| Crystal | Space group | Functional | Calculated smallest direct gap [eV] |
|---|---|---|---|
| Ba2CeSnO6 | P4/mmm, #123 | HSE06 | 4.315 |